| formula | symmetry | system | theory | remark | result |
|---|---|---|---|---|---|
| Be1 Cd1 Pb2 Ti1 | P4/nmm | - | PBE | doubtful | density of electronic states g(E) within roughly 0.2 eV on either side of the Fermi level 0.761 states/eV per atom; DOS spin polarization near EF -16.23 %; maximum local spin moment 0.444 Bohr magnetons |
| N2 Si1 Zn1 | P-6m2 | P = 12 GPa | PBE+D4 | - | density of electronic states g(E) within roughly 0.2 eV on either side of the Fermi level 0.252 states/eV per atom; average electron speed at the Fermi level 5.431 10⁵ m/s |
| B2 Mn1 P2 Rh1 | Pm | - | PBEsol | - | density of electronic states g(E) within roughly 0.2 eV on either side of the Fermi level 0.371 states/eV per atom; DOS spin polarization near EF 16.02 %; maximum local spin moment 1.476 Bohr magnetons |
| Hf1 O6 Ta2 | P-3m1 | - | r2SCAN | - | density of electronic states g(E) within roughly 0.2 eV on either side of the Fermi level 0.314 states/eV per atom |